Computed values

Q: What does PBEsol give for perovskite-phase SrZrO3 with Na occupying 1 of the Sr sites and F occupying 1 of the O sites in 8 formula units (stress-free Pm cell, most stable ordering found, pseudocubic frame with a ≤ b ≤ c, single-domain state at 0 K, strain held fixed) (remark: the same calculation in r2SCAN+rVV10 missed its lab check; the cell is polar, so this may be a frozen ferroelectric's response; its force constants are noisier than usual)?
A: The smallest principal component of the static permittivity tensor is 31.9, the second-largest eigenvalue of the total (electronic + ionic) dielectric tensor is 35.7 and the maximum static dielectric eigenvalue ε_max is 38.7.

Q: What does r²SCAN+rVV10 with PBEsol's Born charges and ε∞ give for perovskite-phase BaTiO3 with Ta occupying 1 of the Ti sites and N occupying 1 of the O sites in 8 formula units (lowest-energy configuration found, relaxed at zero stress, space group Cm, pseudocubic axes a ≤ b ≤ c, single domain, clamped, 0 K) (remark: this method missed its lab check; the cell is polar, so this may be a frozen ferroelectric's response)?
A: The smallest principal component of the static permittivity tensor is 34.6, the second-largest eigenvalue of the total (electronic + ionic) dielectric tensor is 53.4 and the maximum static dielectric eigenvalue ε_max is 64.7.

Q: What does r²SCAN+rVV10 with PBEsol's Born charges and ε∞ give for C-doped SrHfO3 perovskite (1 C replacing Hf per 8 f.u.) (at zero stress, P1 phase, pseudocubic a ≤ b ≤ c, monodomain, 0 K, strain held fixed) (remark: this method missed its lab check)?
A: The smallest principal component of the static permittivity tensor is 21.1, the second-largest eigenvalue of the total (electronic + ionic) dielectric tensor is 21.6 and the maximum static dielectric eigenvalue ε_max is 26.7.

Task: estimate the r²SCAN+rVV10 with PBEsol's Born charges and ε∞ result for perovskite-phase SrZrO3 with 1 zinc and 2 niobium co-substituted for zirconium in every 8 formula units (lowest-energy arrangement found, stress-free relaxation, SG P-1, pseudocubic axes chosen so a ≤ b ≤ c, single domain at 0 K with strain fixed) (remark: this method missed its lab check).
Answer: smallest principal component of the static permittivity tensor 39.6, second-largest eigenvalue of the total (electronic + ionic) dielectric tensor 42.5 and maximum static dielectric eigenvalue ε_max 55.6

Task: estimate the LDA result for rutile TiO2 with 1 Ti replaced by Y and 1 by Sb in a supercell of 16 formula units (Cm symmetry, lowest in energy of the configurations tested, zero-stress cell, axes as in ideal rutile (a ≤ b), single domain at constant strain and 0 K) (remark: the same calculation in r2SCAN+rVV10 missed its lab check; the rutile cell can't hold a distortion that may lower it; a very soft mode makes the permittivity uncertain along one axis; functionals disagree on how polar it is; the cell is polar, so this may be a frozen ferroelectric's response; undoped rutile TiO2 comes out much too soft).
Answer: smallest principal component of the static permittivity tensor 175, second-largest eigenvalue of the total (electronic + ionic) dielectric tensor 580 and maximum static dielectric eigenvalue ε_max 800

Task: estimate the r²SCAN+rVV10 with PBEsol's Born charges and ε∞ result for BaTiO3 in the perovskite structure with 1 H_i and 1 Ti-site Ga per 8 f.u. (most stable configuration found, fully relaxed, P1 symmetry, pseudocubic a ≤ b ≤ c, clamped single-domain values at 0 K) (remark: this method missed its lab check; the cell is polar, so this may be a frozen ferroelectric's response).
Answer: smallest principal component of the static permittivity tensor 29.0, second-largest eigenvalue of the total (electronic + ionic) dielectric tensor 44.4 and maximum static dielectric eigenvalue ε_max 176

Q: What does r²SCAN+rVV10 with PBEsol's Born charges and ε∞ give for perovskite-phase SrZrO3 with 1 indium and 1 tantalum co-substituted for zirconium in every 8 formula units (lowest-energy arrangement found, stress-free relaxation, SG P-1, pseudocubic axes chosen so a ≤ b ≤ c, single domain at 0 K with strain fixed) (remark: this method missed its lab check)?
A: The smallest principal component of the static permittivity tensor is 30.3, the second-largest eigenvalue of the total (electronic + ionic) dielectric tensor is 35.8 and the maximum static dielectric eigenvalue ε_max is 37.6.

Task: estimate the PBEsol result for perovskite-phase SrZrO3 with 1 bismuth and 1 sodium co-substituted for strontium in every 8 formula units (most stable configuration found, fully relaxed, P1 symmetry, pseudocubic a ≤ b ≤ c, clamped single-domain values at 0 K) (remark: the same calculation in r2SCAN+rVV10 missed its lab check; functionals give different space groups; the cell is polar, so this may be a frozen ferroelectric's response).
Answer: smallest principal component of the static permittivity tensor 41.9, second-largest eigenvalue of the total (electronic + ionic) dielectric tensor 48.2 and maximum static dielectric eigenvalue ε_max 64.0